Simulation summary

ClF3 on Ge(100)-(2×1) where every dimer carries one OH on one atom and one H on the other, the OH always on the same side of the row, intact molecule, surface coverage 0.78 nm^-2
functional: r²SCAN+rVV10
remark: at best metastable, as a reacted form is lower in r2SCAN+rVV10
shortest bond from adsorbate Cl to surface O: 2.17 Å
shortest hydrogen bond (O-H···F, from the surface's H to the acceptor): 2.02 Å
largest change in Cl-F bond length on adsorption: 0.154 Å